HSE06-D3(BJ)//r2SCAN+rVV10 predicts that the etch step (*Ge)2(*GeBr)GeBr + HBr(g) → (*Ge)(*GeBr)GeBr2 + *GeH (HBr breaking the Ge-Ge back bond) on Ge(100)-(2×1), with one Br on each dimer atom (1.28 nm² cell) (remark: its k-points omit Γ, so the gap may be too wide) has a calculated energy gap Eg of the thin slab with its surface states prior to the reaction of 1.64 eV, a highest occupied level of the slab relative to the vacuum level before reaction of -6.30 eV, an E_LUMO (slab, before reaction, vs. vacuum) of -4.66 eV, a calculated HOMO–LUMO gap of the thin slab at the transition state, including surface states of 1.51 eV and a calculated band gap of the thin slab with adsorbed products, including surface states of 1.60 eV.

r2SCAN gives 4H-SiC (P63mc) with Sb on 6.25% of the C sites (3.0×10²¹ cm⁻³) (periodic array of neutral dopants, site beside 4 Si (hexagonal), at the undoped r2SCAN lattice, site symmetry 3m, no spin-orbit coupling) (remark: not checked against measurements; another form is close in energy, and other methods may prefer it) a M_tot per dopant of 0.70 μB, an atom-resolved magnetic moment M(Sb) of 0.08 μB and a magnetization on the sites adjacent to Sb of 0.11 μB.

PBE0-D3(BJ)//ωB97X-D3(BJ) gives the gas-phase dissociative ionization e⁻ + InMe2(NMe3) → InMe(NMe3)⁺ + CH3 + 2 e⁻ (remark: not checked against measurements) a thermochemical threshold at 0 K of 7.58 eV.

PBEsol (partly with r2SCAN force constants) + T-matrix and Boltzmann transport predicts that substitutional Gd (GdC) in cubic diamond (C) (charge state -1, free-carrier scattering neglected, defect concentration 1 × 10²⁰ cm⁻³) (remark: the same calculation in r2SCAN missed its lab check on dopants that give free carriers; from a small supercell, whose images affect the defect strongly) has a relative decrease in lattice thermal conductivity κL at 300 K of 85 % and a Δ(1/κ) at 300 K of 2.4 m K/kW.

PBEsol on HSE06 geometries gives a vacancy of Sn in rutile SnO2 (P42/mnm) (charge -3, spin 1/2, about C1 symmetry, nucleus: Sn with 6 O at 2.04 to 2.08 Å, 3.97 Å from the atom with the most spin) (remark: the isotropic part lacks core polarization) an isotropic ¹¹⁹Sn hyperfine coupling constant A_iso of 38.4 MHz and a ¹¹⁹Sn dipolar hyperfine coupling T (A∥ = a_iso + 2T) of -0.46 MHz.

RPBE//r2SCAN+rVV10 gives NH3 adsorbed on bare (110) face of molybdenum (simulation cell cross-section 1.12 nm²) (remark: not checked against measurements) a molecular adsorption energy, E(surface + molecule) − E(surface) − E(molecule) of -0.67 eV.

r2SCAN+SOC + Boltzmann transport with a constant relaxation time predicts that h-ZrRuP (at the r2SCAN equilibrium geometry) (remark: the same calculation in r2SCAN missed its lab check on Hall coefficients for a constant mean free path; a component's sign depends on the scattering that is assumed; so anisotropic that a polycrystal's value can lie far from the mean) has an initial slope dρ_H/dB of the ordinary Hall resistivity for B ∥ a at 295 K (negative if electron-like) of -0.876 ×10⁻¹⁰ m³/C, a low-field ordinary Hall coefficient RH at 295 K for B ∥ c of 18.4 ×10⁻¹⁰ m³/C and an orientationally averaged weak-field ordinary Hall coefficient at 295 K of 5.56 ×10⁻¹⁰ m³/C.

r2SCAN predicts that F on O's site in amorphous InGaZnO4 (cooled at 3 K/ps) (at an O site originally bonded to In at 2.06 Å, In at 2.09 Å, In at 2.10 Å, Fermi level at the conduction band minimum, against ½F2 and ½O2) (remark: a learned potential made the glass; not checked against measurements; one site in one model) has an E^f (q = +1) of -1.11 eV.

HSE06 predicts that the Ga–P complex (GaSi–PSi) in α-quartz SiO2 (charge -1, spin 1/2, about C1 symmetry, nucleus: Ga with 4 O at 1.79 to 1.83 Å, part of the defect, 3.14 Å from the atom with the most spin) (remark: this charge is never the stable one) has a ⁶⁹Ga nuclear quadrupole coupling eQV_zz/h of 12.2 MHz, a η of 0.65 and a net spin within the atom's Voronoi cell of 0.000 electrons.

DD-r2SCAN predicts that a Si vacancy (VSi) in 3C-SiC (#216) (global-minimum configuration found for each charge state) (remark: the same atoms are lower as another defect; not checked against measurements) has a lowest principal value of the elastic dipole tensor for q = +1, EF = E_VBM (positive = expansive) of 2.4 eV, an intermediate principal double-force moment of the defect (elastic dipole, positive = expansive), charge +1, Fermi level at the top of the valence band of 4.7 eV and a highest principal component of the elastic dipole tensor, P_max (charge state +1, Fermi level at the valence band maximum, positive for expansion of the host) of 8.0 eV.

r2SCAN+rVV10 predicts that the reaction [C4H9S]* + Hf(OtBu)4 → OtBu* + [C4H9S]Hf(OtBu)3* (Hf(OtBu)4 = tetrakis(tert-butoxo)hafnium) at a full inhibitor layer of butanethiol (bound by BuSH → C4H9S* + ½ H2; 6.1 per nm²) on bare (111) face of copper (simulation cell cross-section 1.48 nm²) (remark: a surface atom is drawn up, over an unknown barrier; an inhibitor lifts off the surface, over an unknown barrier; an unconfirmed saddle) has a dTS(Hf–S), reacting atoms of 2.65 angstrom, a dTS(Hf–O), reacting atoms of 3.00 angstrom and a dTS(O–Cu), reacting atoms of 1.80 angstrom.

LDA on r2SCAN+rVV10 geometries predicts that a 180° domain wall on the (110) plane of Pca2_1 Hf0.5Zr0.5O2 (with the tetragonal pattern reversed and the polar layers in register, cations ordered in planes that alternate along c) (remark: not checked against measurements) has a domain wall energy per unit area of 158.2 mJ/m² and a barrier for the whole domain wall to move one step, with oxygen crossing the cation plane of 50.6 mJ/m².